Calculated properties

amorphous SiO2, one HCl molecule, at one cell's bottleneck, in a ring of 8 Si and 8 O atoms, centred 2.03 Å from the nearest atom of the undisturbed glass, closest contact H to O 1.91 Å, at the transition state by r2SCAN+rVV10 (remark: a learned potential made the glass) → overall charge on the molecule by Bader partitioning 0.00 e, intramolecular bond length 1.287 Å, Δr_max of the host atoms 0.73 Å, deformation energy of the glass 0.85 eV